First-principles data

We ran rev-vdW-DF2 on BMe3 adsorbed on bare cubic TaN(100), distorted (0.65 intact molecules per nm²) (remark: the thin slab distorts; the surface is metastable, as it has a lower form) and found that its shortest B(adsorbate)-N(surface) bond length is 1.61 Å.

We ran rev-vdW-DF2 on BF<sub>3</sub> on NH-terminated TiN(111), with 1 ML NH in the next-layer N sites (1.08 intact molecules per nm²) (remark: an idealized termination) and found that its shortest B(adsorbate)-N(surface) bond length is 1.60 Å.